First-principles data

r2SCAN+rVV10 run on amorphous germanium-arsenic-selenium (42 at.% Ge, 28 at.% As and 30 at.% Se) (remark: a learned potential made the glass) finished: gravimetric density = 4.877 g/cm^3, tensile modulus = 38.6 GPa, average CN = 3.13, average nearest-neighbor bond length = 2.464 Å, formation energy relative to the pure elements = -0.0249 eV per atom
r2SCAN with HSE06's shift run on a-Hf₁₆.₃Zr₁₂.₄Ta₃.₉O₆₇.₃ (remark: a learned potential made the glass) finished: calculated E_Tauc = 5.09 eV, index of refraction (n) for 633 nm light = 2.150
r2SCAN with HSE06's shift run on amorphous arsenic-antimony-selenium (34 at.% As, 27 at.% Sb and 39 at.% Se) (remark: a learned potential made the glass) finished: index of refraction (n) for 1550 nm light = 3.785
r2SCAN with HSE06's shift run on amorphous Hf92Si8 oxynitride with 16% N (remark: a learned potential made the glass) finished: calculated E_Tauc = 4.26 eV, index of refraction (n) for 633 nm light = 2.182
r2SCAN with HSE06's shift run on amorphous germanium-silicon-tellurium-selenium (16 at.% Ge, 45 at.% Si, 20 at.% Te and 19 at.% Se) (remark: a learned potential made the glass) finished: index of refraction (n) for 1550 nm light = 3.355
r²SCAN run on iron-zirconium-phosphorus metallic glass (71 at.% Fe, 13 at.% Zr and 16 at.% P) (remark: a learned potential made the glass) finished: gravimetric density = 7.071 g/cm^3, average CN = 12.3, average nearest-neighbor bond length = 2.661 Å, formation energy relative to the pure elements = -0.200 eV per atom
r²SCAN run on amorphous Si43Se36S21 (remark: a learned potential made the glass) finished: zero-frequency dielectric constant = 6.78
r2SCAN+rVV10 run on amorphous Ge13Te60Se27 (remark: a learned potential made the glass) finished: gravimetric density = 5.173 g/cm^3, tensile modulus = 17.5 GPa, average CN = 2.35, average nearest-neighbor bond length = 2.618 Å, formation energy relative to the pure elements = 0.00906 eV per atom
r2SCAN+rVV10 run on amorphous Ge48As13Te39 (remark: a learned potential made the glass) finished: gravimetric density = 5.424 g/cm^3, tensile modulus = 32.9 GPa, average CN = 3.11, average nearest-neighbor bond length = 2.619 Å, formation energy relative to the pure elements = 0.0823 eV per atom
r2SCAN+rVV10 run on a-In₂₀.₆Zn₁₃.₂Sn₄.₅Ge₂.₉O₅₈.₈ (remark: a learned potential made the glass) finished: gravimetric density = 6.307 g/cm^3, tensile modulus = 100 GPa, mean coordination of the cations = 5.09, average nearest-neighbor bond length = 2.077 Å, formation energy relative to the pure elements = -1.72 eV per atom
HSE run on a-Si₂₀.₉Al₁₂.₄Ti₂.₁O₆₄.₆ (remark: a learned potential made the glass) finished: calculated energy gap including band tails = 4.59 eV
r2SCAN with HSE06's shift run on a-In₁₈.₆Sn₁₀.₂Si₇.₇O₆₃.₆ (remark: a learned potential made the glass) finished: index of refraction (n) for 633 nm light = 1.933
r²SCAN run on a-Si₂₄.₄B₁₆.₂O₃₂.₁N₂₇.₃ (remark: a learned potential made the glass) finished: zero-frequency dielectric constant = 4.92
r²SCAN run on a-In₂₆.₄Si₅.₁W₄.₇O₆₃.₈ (remark: a learned potential made the glass) finished: zero-frequency dielectric constant = 15.2
r2SCAN with HSE06's shift run on amorphous germanium-arsenic-selenium (38 at.% Ge, 31 at.% As and 31 at.% Se) (remark: a learned potential made the glass; this method failed a lab check: Tauc gap, between like materials) finished: calculated E_Tauc = 0.671 eV
r2SCAN with HSE06's shift run on amorphous germanium-antimony-selenium-sulfur (27 at.% Ge, 13 at.% Sb, 40 at.% Se and 20 at.% S) (remark: a learned potential made the glass) finished: index of refraction (n) for 1550 nm light = 2.744